Simulation summary

Calculations on monoclinic Ir9(NH3)2(AsS)9 (P21) with rev-vdW-DF2 yield a cell volume per atom of 14.4 Å3/atom.
Calculations on cubic Sc2GeSe4 (Fd-3m) (spin polarization neglected) with r2SCAN+rVV10 yield a cell volume per atom of 25.5 Å3/atom.
With MS2, we obtain for hexagonal Zr3CuBe5 (P-62m) a cell volume per atom of 13.8 Å3/atom.
With r2SCAN, we obtain for rhombohedral Zr3N2 (R-3c) a cell volume per atom of 14.5 Å3/atom.